At the DFT (PBE) level, Ni3Sn2Sb2 in C2/m (+1% biaxial strain in the (001) plane) shows an a of 12.46 Å, a b-axis lattice constant of 4.136 Å, a unit-cell parameter c of 5.259 Å, a ρ of 8.253 g cm⁻³, an average nearest-neighbor distance of 2.610 Å and a shortest Sn–neighbor distance in the first coordination shell of 2.656 Å. At the DFT (PBE) level, ordered Sn₀.₁₂₅Ge₀.₁₂₅Si₀.₇₅ in R3m (at 2 GPa) shows an a of 7.921 Å, a unit-cell parameter c of 9.673 Å, a ρ of 3.410 g cm⁻³, an average nearest-neighbor distance of 2.401 Å, a shortest Ge–neighbor distance in the first coordination shell of 2.415 Å and a longest Ge–neighbour distance in the first coordination sphere of 2.567 Å.